Computed values

Within HSE06, AlInN2 in P3m1, #156 is found to have a calculated minimum direct energy gap of 1.983 eV. Measurements on Al0.5In0.5N (alloy, wurtzite, P63mc) find an optical gap of 2.56 eV (film, sputtered on sapphire, degenerate n-type 10^20-10^21 cm-3, Burstein-Moss shifted).

Within PBEsol, LaH2F in P6/mmm, #191 (-2% [11-20] uniaxial strain) is found to have a calculated Eg of 2.32 eV.